Calculated properties

Task: estimate the optB88-vdW//rev-vdW-DF2 result for the reaction Rh(CH2CHCH2)* → Rh* + CH2CHCH2* on Al/Rh-terminated RhAl(110) precovered with 3.0 I per nm² (lateral cell area: 1.01 nm²) (remark: this method puts whole depositions too far uphill).
Answer: reaction energy for separately adsorbed reactants and products 0.21 eV